First-principles data

At the r2SCAN on HSE06 geometries level, Fe_Si in beta-Si3N4 (charge -2, spin 2, about Cs symmetry, nucleus: N with 2 Si at 1.64 to 1.65 Å and 1 Fe at 1.95 Å, 1.95 Å from the atom with the most spin, mean of 2 alike) shows a quadrupole coupling eQVzz/h of ¹⁴N of 0.96 MHz and a net spin on the atom (in its Voronoi cell) of 0.080 electrons.